gaseous TeO2F (name: fluorodioxotellurium) was studied in ωB97X-D3(BJ), where its highest Hirshfeld spin population on one O atom equals 0.90 and its Hirshfeld spin population on the F atom equals 0.00. Within ωB97X-D3(BJ), gaseous AsO2F⁺ (doublet, cation of: fluorodioxoarsenic) is found to have a highest Hirshfeld spin population on one O atom of 0.93 and a Hirshfeld spin population on the F atom of 0.01. gaseous SeO2F2⁺ (doublet, cation of: difluorodioxoselenium) was studied in ωB97X-D3(BJ), where its highest Hirshfeld spin population on one O atom equals 0.89 and its Hirshfeld spin population on each F atom equals 0.00. gaseous TaO2Br⁺ (doublet, cation of: bromodioxotantalum) was studied in ωB97X-D3(BJ), where its highest Hirshfeld spin population on one O atom equals 0.85 and its Hirshfeld spin population on the Br atom equals 0.01.